Computed values

rutile-type iridium oxide, (001)-oriented single crystal, current direction [100], completely diffuse boundary scattering at the surfaces; r²SCAN + a Boltzmann size-effect model (remark: not checked against measurements; its bulk resistivity comes from a calculation that missed its lab check); thin-film resistivity at 295 K and 5 nm thickness: 14.4 μΩ-cm; thin-film resistivity at 295 K and 10 nm thickness: 10.8 μΩ-cm; thin-film resistivity at 295 K and 20 nm thickness: 8.87 μΩ-cm
bare Mo(110), reaction SiH3(NiPr2) → C6H16NSi* + H* (by C-H scission; SiH3(NiPr2) = (diisopropylamino)silane), 1.12 nm² cell; r²SCAN+rVV10; Bader atomic charge of the Mo atom taking part in the reaction, at the transition state: 0.26 e; Bader atomic charge of the C atom taking part in the reaction, at the transition state: -0.24 e; Bader atomic charge of the H atom taking part in the reaction, at the transition state: -0.19 e
monolayer In2S3 in the α-In2Se3 structure, under +2% biaxial strain, relaxed from a polar initial structure, fourfold-coordinated metal at the bottom and sixfold-coordinated metal on top; HSE06 on r²SCAN+rVV10 geometries (remark: not checked against measurements); calculated VBM–CBM gap: 1.97 eV
low-density a-InGaZnO4 (ρ = 5.53 g/cm³), In atom (bonded to 5 O; to 6 O without the defect; 2.44 Å from the defect) at an O vacancy holding two H (charge +2; as one H on metal and a hydroxyl; the missing O was bonded to 3 In and 1 Ga; nearest metals Ga at 1.9 Å, In at 2.3 Å, In at 2.4 Å, In at 2.6 Å and In at 3.5 Å); r²SCAN (remark: not checked against measurements; a learned potential made the glass; includes a lasting rearrangement of the glass; without the cell's charged background, about 0.2 eV higher per unit of positive charge; with the core hole its sign may differ); initial-state In 1s binding energy relative to the average for indium in the defect-free film: -0.01 eV; change in the atom's initial-state In 1s binding energy on introducing the defect: 0.02 eV
single Ga atom on freestanding 1T-SnS2 monolayer with two S vacancies at nearest sites on opposite faces; RPBE on r²SCAN+rVV10 geometries (remark: the same calculation in r2SCAN+rVV10 missed its lab check; may not be converged); transition-state energy for penetration relative to the free atom: -0.63 eV; energy at the through-sheet saddle point with respect to an adatom on the defect-free sheet: 1.22 eV
Ru(0001) slab with an ordered (2×2) overlayer of O adatoms in threefold hcp positions (¼ monolayer), Zr atom (bonded to 4 N, and to O and Ru of the surface) of intact adsorbed Zr(NMe2)4, areal coverage of 0.99 per square nanometer; r²SCAN ΔSCF on r²SCAN+rVV10 geometries (remark: not checked against measurements; less sure for a transition metal in a compound); core-level Zr 3d5/2 binding-energy shift (relative to Zr bonded to 4 N in gaseous Zr(NMe2)4, after adding the adsorbate-free surface's work function): 0.21 eV; initial-state part of the Zr 3d5/2 shift (relative to Zr bonded to 4 N in gaseous Zr(NMe2)4, after adding the adsorbate-free surface's work function): 2.36 eV; final-state (screening) part of the Zr 3d5/2 shift (relative to Zr bonded to 4 N in gaseous Zr(NMe2)4, after adding the adsorbate-free surface's work function): -2.15 eV
a-SiCN:H (39 at.% H, Si36N22C28H54), one N2 molecule, bottleneck of one simulation box, ring composition Si13C10N3, nearest atom of the unperturbed glass 1.78 Å from the center, minimum guest–host separation r(N···H) = 2.28 Å; r²SCAN+rVV10 (remark: the glass is a bond-switching model); length of the jump through the saddle point: 5.6 Å; maximum displacement of any glass atom between the initial and final states of the hop: 0.2 Å; activation energy for that single hop out of the shallower well (coarser computational settings): 0.62 eV; energy barrier for that single jump from its lower-energy side at coarser settings: 0.73 eV
gaseous Ti(iPr)Cl3⁻, doublet, anion of: trichloro(isopropyl)titanium; ωB97X-D3(BJ); Hirshfeld charge on Ti: 0.29 e; net Hirshfeld charge on the isopropyl fragment: -0.30 e; least positive Hirshfeld charge at a single Cl center: -0.34 e; highest Hirshfeld charge on any Cl atom: -0.31 e; Hirshfeld spin population on the Ti atom: 0.91; Hirshfeld spin population on the isopropyl ligand: 0.01
c-silicon, Os_i center, charge -1, spin 1/2, about D2d symmetry, nucleus: Si with 4 Si at 2.35 to 2.36 Å, 5.95 Å from the atom with the most spin, mean of 8 alike; DD-PBE0 on HSE06 geometries; net unpaired spin inside the atomic Voronoi polyhedron: 0.006 electrons
initially bare CoSi2(111), ending in a Si-Co-Si trilayer, after adsorbing 3.6 H per nm², in-plane supercell area: 1.10 nm2; r²SCAN+rVV10; Φ: 4.99 eV; Δφ vs. the unmodified surface: -0.34 eV
second transition state in the aqueous cleavage of the Si-O bond of Si(OH)2F-OSi(OH)3 (a cluster model of SiO2) by acetic acid, 3 further explicit waters, etchant at 1 mol/L, associative path; at this point: H transfer; ωB97M-V/SMD//B3LYP-D4; Wiberg bond index of the Si–O bond to the leaving group: 0.44; IAO partial charge of the central Si: 1.93 e; intrinsic atomic orbital (IAO) charge of the departing oxygen: -0.93 e
clean (10-10)-oriented AlN surface, surface Al atom (bonded to 3 N, and to F of the adsorbate; 0.1 Å above the adsorbate-free surface's top heavy atom) beside reacted HF (split into F (on Al) and H (on N)), areal coverage of 1.08 per square nanometer; r²SCAN ΔSCF on r²SCAN+rVV10 geometries (remark: its lab check passed, but had no case like this; other products may be lower); Al 2p3/2 binding energy shift relative to the substrate peak: 0.66 eV; Al 2p3/2 initial-state shift vs. the substrate line: 0.12 eV; core-hole screening contribution to the Al 2p3/2 BE shift relative to the substrate signal: 0.54 eV
t-HfO2 (P42/nmc), -2% biaxial strain relative to the polar phase's (001) plane, lowest-energy orientation for this phase; r²SCAN+rVV10 (remark: this method missed its lab check; functionals disagree widely); mean static relative permittivity at constant strain: 74.1; static relative permittivity perpendicular to the film (constant strain, fourfold axis normal to the film): 16.5; ε_min^S (static, smallest principal value): 16.5; intermediate principal static κ at fixed strain: 82.2; largest principal static dielectric constant at fixed strain: 123.6
clean TiN (100) facet, reaction [C2H6N]* + Ru(EtCp)(dmpd) → dmpd* + [C2H6N]Ru(EtCp) (Ru(EtCp)(dmpd) = (2,4-dimethylpentadienyl)(ethylcyclopentadienyl)ruthenium) at a full inhibitor layer of bis(dimethylamino)dimethylsilane (bound by SiMe2(NMe2)2 → SiC4H12N* + C2H6N*; 1.1 per nm²), 1.78 nm² slab cell, gas phase at 10 Pa; transition-state theory on rev-vdW-DF2//r²SCAN+rVV10 (remark: not checked against measurements; a higher saddle may lie on the way; a structure isn't fully relaxed; an upper limit; from a constrained structure, not a true saddle; the true top may be higher; with estimated vibrations); log10 of the reaction probability at 250 °C: -38.0
a-Ga-Zn-O (cation ratio Ga:Zn = 1:1), O atom (bonded to 1 Ga and 3 Zn at 1.82 to 2.05 Å), undefected host, quenched structure no. 1; r²SCAN with semicore states (remark: such values missed their lab check; a learned potential made the glass); ¹⁷O QCC (C_Q): -2.66 MHz
Hf0.5Zr0.5O2 in the monoclinic P21/c structure with 3.12% O-site vacancies, uncompensated, fully relaxed Hf16Zr16O62 supercell, one special quasi-random structure; r²SCAN+rVV10; Q_Bader(Hf), mean: 2.72 e; Q_Bader(Zr), mean: 2.53 e; Q_Bader(O), mean: -1.35 e
low-cristobalite SiO2(101) carrying 4.9 single (Q³) SiOH groups per 100 Å², reaction O-AlMe2* + OH → O-AlMe(OH)* + Me (ligand's substitution by a radical; following O-H* + AlMe3 → O-AlMe2* + CH4; the grafted Al is bonded to one O and one OH of the surface), computational cell spanning 1.63 nm^2; r²SCAN+rVV10; ΔZPE (separated reactants → transition state): 0.03 eV; ZPE correction to the reaction energy from separated reactants to separated products: -0.02 eV
calcium- and hafnium-codoped wurtzite Al0.75Sc0.25N, with 8.33% and 8.33% of cation sites occupied, respectively, fully relaxed Al28Sc12Hf4Ca4N48 supercell, one special quasi-random structure; GGA-PBEsol (remark: not checked against measurements); a-axis lattice parameter: 3.340 Å; lattice constant c: 4.990 Å
WSe2(bottom)/MoSe2(middle)/WSe2(top) trilayer in AbA CaC AcA registry, stacking order: bottom → top, anions: uppercase, in-plane lattices: strained to match; r²SCAN+rVV10 (remark: not checked against measurements); fraction of the CBM state localized on layer 2 from the bottom: 100 %; fraction of the CBM state localized on layer 3 from the bottom: 0.00 %
Mo substituting for Si at the tetragonal MoSi2(110)/N-terminated TiN(111) coincidence interface, 0.71 nm² per antisite atom, 4:9 surface unit cells, rotation angle 0.1°, misfit strains of 0.9% and 0.6% taken up by TiN; r²SCAN (remark: not checked against measurements; an idealized interface, with no sites tried inside the TiN; the antisite atom relaxes over 1 Å off that site); lowest segregation energy, referenced to a substitutional site in bulk MoSi2 (negative values favour segregation): -3.29 eV
self-adatom on the (111) surface of face-centered cubic copper, without surface reconstruction; GGA-PBEsol (remark: not checked against measurements); formation energy relative to the bulk: 0.94 eV
amorphous In-Ga-Zn oxide (In:Ga:Zn = 2:1:2), O vacancy (charge +1; the missing O was bonded to 1 In and 3 Zn; nearest metals Zn at 1.6 Å, Zn at 1.9 Å, In at 2.5 Å, Zn at 3.2 Å and Zn at 3.5 Å); LAK on r²SCAN geometries (remark: not checked against measurements; a learned potential made the glass; this form is never the stable one in HSE06); rms EPR linewidth ΔB_rms (whole pattern, In, Ga and H hyperfine structure): 17.5 mT; standard deviation σ of the entire In, Ga and H hyperfine pattern in ESR after removing the nucleus with the largest contribution: 13.2 mT; fractional spin participation ratio in a supercell of approximately 160 atoms: 0.063
dissociative electron attachment to gas-phase SnBr3I yielding I⁻ and SnBr3; r²SCAN-D4//ωB97X-D3(BJ) (remark: not checked against measurements); thermochemical reaction threshold ΔE(0 K): -0.75 eV
gas-phase reaction CH3NNH → CH3NN + H; ωB97M-V//PBE0-D3(BJ) (remark: not checked against measurements); enthalpy change for the reaction at 298 K: 273.0 kJ mol⁻¹